Calculated properties

monoclinic HgMgS2SeZn (Pm) by LDA → E_form -0.8 eV/atom
monoclinic P2Se4Ti3Zr (Pm) by r2SCAN+D3(BJ) → E_form -1.4 eV/atom
orthorhombic Ga3In3NPSb4 (Pmm2) by LDA (remark: doubtful: it includes the strain energy of another functional's geometry) → E_form 0.0 eV/atom
Ti2VC2 (R-3m) by PBEsol → E_form -0.7 eV/atom
RhPTe (P213) by LAK (remark: doubtful: it includes the strain energy of another functional's geometry) → E_form -0.5 eV/atom
triclinic PS2Se2Tl (P1) by LDA → E_form -0.2 eV/atom
trigonal Cd2Pb4Se5Te (P-3m1) by LDA (remark: doubtful: it includes the strain energy of another functional's geometry) → E_form -0.5 eV/atom
monoclinic FO3SeTl (P2_1/m) by SevenNet-l3i5 (machine-learned potential) → E_form -1.0 eV/atom
tetragonal GaHfNi (I4mm) by r2SCAN → E_form -0.4 eV/atom
trigonal KNaSiF6 (sodium potassium fluorosilicate) (P312) by PBEsol → E_form -3.1 eV/atom
Ga3Al2P2Bi3 (R3m) by MS0 (remark: doubtful: it includes the strain energy of another functional's geometry) → E_form -0.1 eV/atom
tetragonal Cd2N4SiSn (I-4) by r2SCAN → E_form -0.3 eV/atom
orthorhombic CrZr5 (Cmmm) by HSE06 → E_form 0.1 eV/atom
trigonal CaMg2P2 (P-3m1) by WC (remark: doubtful: it includes the strain energy of another functional's geometry) → E_form -1.0 eV/atom
tetragonal Ba5CaGa2O2 (I4/mmm) by SevenNet-l3i5 (machine-learned potential) → E_form -1.2 eV/atom
rhombohedral CdS2Te3Zn4 (R3m) by HSE06 → E_form -0.7 eV/atom